Computed values

Compound & Space group & System & Functional & Remark & Result \\
\hline
In$_{2}$ScAl$_{2}$N$_{5}$ & R3m & - & PET-OMat-S (machine-learned potential) & - & compression modulus 144 GPa \\
AlB2N3 & Cm & -1% uniaxial strain along [001] & PBE & - & strain energy E$_{s}$ 0.538 meV atom⁻¹; applied uniaxial stress (σ > 0 for tension) -1.848 GPa \\
GeTiO4 & P63mc & - & PBEsol & without LO-TO splitting & highest Γ-point phonon frequency 1028 cm⁻¹ \\
NaCa$_{3}$VO$_{6}$ & R$\bar{3}$c & - & PBE+U & - & largest atomic spin magnetic moment 0.000 Bohr magnetons \\
hexagonal CdS & - & - & r2SCAN+SOC & - & wavenumber of the lowest-lying optical phonon at the Brillouin zone centre (negative if imaginary) 42.39 cm⁻¹ \\
GeSi5 & Imm2 & +3.6% shear strain between [100] and [001] & PBE & - & conduction-band effective mass 0.29 mₑ \\
TaTiWC$_{3}$ & Imm2 & - & MACE-MPA-0 (machine-learned potential) & - & wavenumber of the lowest-lying optical phonon at the Brillouin zone centre (negative if imaginary) 80.25 cm⁻¹ \\
Nb4VSe8 & P63/mmc & at 2 GPa & r2SCAN+D3(BJ) & - & net magnetic moment μ 0.14 μB/atom \\